DFT results

A substitutional germanium impurity at the silicon site in WMn₂Si [No. 123] (1 of 8 replaced) was studied in r2SCAN (remark: doubtful: the moment doesn't fit the electron count, so bands are partly filled on this k-mesh), where its calculated E_LUMO − E_HOMO equals 0.000 eV.
A substitutional niobium dopant (site 2 of 2) in Ge-III (1 of 24 replaced) was studied in HSE06, where its calculated E_LUMO − E_HOMO equals 0.000 eV.
Within LDA, a substitutional tellurium impurity at the bromine site (2-fold site) in KBr₃ [No. 166] (1 of 24 replaced) is found to have a calculated E_LUMO − E_HOMO of 0.000 eV.
A substitutional bismuth impurity at the phosphorus site in CdSnPAs [No. 1] (1 of 10 replaced) was studied in r2SCAN, where its calculated E_LUMO − E_HOMO equals 0.196 eV.
Within LDA, neutral tellurium on the selenium site in Pb₃SnSeTe₃ [No. 25] (supercell of 32 atoms) is found to have a calculated E_LUMO − E_HOMO of 0.200 eV.
A substitutional silicon impurity at the arsenic site (site 3 of 5) in In₃Al₃PAs₅ [No. 6] (1 of 10 replaced) was studied in HSE06, where its calculated E_LUMO − E_HOMO equals 0.000 eV.
The neutral phosphorus vacancy (site 3 of 3) in ordered InP₀.₇₅Sb₀.₂₅ [No. 160] (supercell of 32 atoms) was studied in HISS, where its calculated E_LUMO − E_HOMO equals 0.000 eV.
BiSb5Te9 [P3m1] was studied in rVV10, where its calculated E_LUMO − E_HOMO equals 0.000 eV.
Within HSE06, a substitutional silicon impurity at the gallium site (site 1 of 4) in In₂Ga₄As₅Sb [No. 6] (1 of 8 replaced) is found to have a calculated E_LUMO − E_HOMO of 0.000 eV.
Within BEEF-vdW, a substitutional aluminum impurity at the silicon site (next to 4 C) in GeSi₅C₅Sn [No. 3] (1 of 10 replaced) is found to have a calculated E_LUMO − E_HOMO of 0.000 eV.
Within HSE06, Ca2AgN [Cmcm] is found to have a calculated E_LUMO − E_HOMO of 0.000 eV.
Within HSE06, the neutral antimony vacancy (site 3 of 3) in In₆P₂AsSb₃ [No. 6] (supercell of 24 atoms) is found to have a calculated E_LUMO − E_HOMO of 0.000 eV.
Within N12, the neutral silicon vacancy (next to 3 Ge and 1 Si) in SnGe₈Si₃ [No. 8] (supercell of 24 atoms) (remark: doubtful: a label or description may not fit the structure that was computed) is found to have a calculated E_LUMO − E_HOMO of 0.000 eV.
Within LDA, a substitutional niobium impurity at the tungsten site (site 1 of 3) in ordered W₀.₇₅Mo₀.₂₅S₁.₂₅Te₀.₇₅ [No. 156] (1 of 9 replaced) is found to have a calculated E_LUMO − E_HOMO of 0.000 eV.
Within LDA, a substitutional silicon impurity at the nitrogen site (next to 1 In and 5 Sc) in Sc₂InN₃ [No. 129] (dopant: Si, 16.7%) is found to have a calculated E_LUMO − E_HOMO of 0.000 eV.
Within SOGGA, GaB₂P₃ [No. 8] is found to have a calculated E_LUMO − E_HOMO of 0.023 eV.